DFT results

Task: estimate the r2SCAN+rVV10 result for the band of the bend of OH bonded to Si (mixed with the Si-O stretch of OH bonded to Si; motion of the slab's own bonds; 3 modes per cell) at the reacting site after the step O-SiMe3* + AlMe3 → O-AlMe2* + SiMe4 (earlier: SiMe3(NMe2) binds at O-H and loses NMe2 as HNMe2) on α-cristobalite SiO2(101) with 4.9 single silanols per nm² (1.6 nm² cell) (remark: not checked against measurements; the product may have lower forms).
Answer: IIR per cell (E ⊥ surface) 260 km/mol